Ag3GeO4 [P-43n] by DFT-r2SCAN => shear modulus 22 GPa, Young's modulus 61 GPa
CoGa4 [No. 229] by DFT-r2SCAN => shear modulus 50 GPa, Young's modulus 128 GPa
Ti8ON7 [No. 225] by DFT-r2SCAN => shear modulus 187 GPa, Young's modulus 459 GPa
Mg3HgTe4 [No. 215] by r2SCAN+rVV10 => shear modulus 13 GPa, Young's modulus 35 GPa
Li2Ba3In5 [P4/mbm] by DFT-r2SCAN => shear modulus 16 GPa, Young's modulus 41 GPa
Zn2SiSe4 [No. 121] by r2SCAN+rVV10 => shear modulus 25 GPa, Young's modulus 64 GPa
PbSi3Te4 [Pm-3m] by r2SCAN+rVV10 => shear modulus 41 GPa, Young's modulus 97 GPa
Gd3Y3Fe23 [No. 160] by DFT-r2SCAN => shear modulus 64 GPa, Young's modulus 162 GPa
K2TiTeS2 [No. 63] by r2SCAN+rVV10 => shear modulus 15 GPa, Young's modulus 38 GPa
Hf4SiC2 [No. 63] by r2SCAN+rVV10 => shear modulus 118 GPa, Young's modulus 293 GPa
orthorhombic Sr2Si [Pnma] by r2SCAN+rVV10 => shear modulus 19 GPa, Young's modulus 48 GPa
Fe2AsS3 [No. 6] by DFT-r2SCAN => shear modulus 116 GPa, Young's modulus 273 GPa
Zr5AlPb3 [No. 193] by DFT-r2SCAN => shear modulus 66 GPa, Young's modulus 165 GPa
CaLa3Fe4O12 [No. 6] by DFT-r2SCAN => shear modulus 78 GPa, Young's modulus 204 GPa
Tb2Ni2Sn [Immm] by DFT-r2SCAN => shear modulus 32 GPa, Young's modulus 86 GPa
HfTi4Te10 [No. 164] by r2SCAN+rVV10 => shear modulus 21 GPa, Young's modulus 51 GPa
Sc2TiPt3 [No. 123] by r2SCAN+rVV10 => shear modulus 41 GPa, Young's modulus 113 GPa
Ba2PaP3 [No. 12] by DFT-r2SCAN => shear modulus 32 GPa, Young's modulus 82 GPa
Gd3GaO [No. 221] by r2SCAN+rVV10 => shear modulus 51 GPa, Young's modulus 128 GPa
Ti2Ga3 [No. 83] by DFT-r2SCAN => shear modulus 79 GPa, Young's modulus 195 GPa
Cr3Ni12Zn [No. 123] by DFT-r2SCAN => shear modulus 99 GPa, Young's modulus 252 GPa
CaCuIn2 [No. 63] by DFT-r2SCAN => shear modulus 36 GPa, Young's modulus 90 GPa
TlInS2-III by DFT-r2SCAN => shear modulus 25 GPa, Young's modulus 65 GPa
Mn4Fe3Al [No. 71] by DFT-r2SCAN => shear modulus 71 GPa, Young's modulus 175 GPa